Computed values

Q: What does r²SCAN on r²SCAN+rVV10 geometries give for a surface N atom (bonded to 2 Si, and to F of the adsorbate; accepting an H bond from O; 1.4 Å below the adsorbate-free surface's top heavy atom) beside reacted F2 (split into HF (with H from the slab, with no bond to the surface) and F (on N)) on (0001) surface of β-Si$_3$N$_4$ with OH and NH coverages of 6.0 and 6.0 nm⁻² (areal coverage of 0.67 per square nanometer) (remark: the surface is metastable, as it has a lower form; other products may be lower)?
A: The ground-state Bader charge of N is -1.23 e.